At the transition-state theory on r²SCAN+rVV10 level, the reaction [C4H9S]* + CCTBA → [C4H9S]Co2(CO)5(C6H10)* + CO (CCTBA = dicobalt hexacarbonyl tert-butylacetylene) at a full inhibitor layer of butanethiol (bound by BuSH → C4H9S* + ½ H2; 5.6 per nm²) on TiN (100), bare (A = 1.78 nm², P = 10 Pa) (remark: not checked against measurements; from a constrained structure, not a true saddle; the reference layer relaxed to a lower form; with estimated vibrations) shows a lg of the reactive collision probability at the surface at 250 °C of -61.5.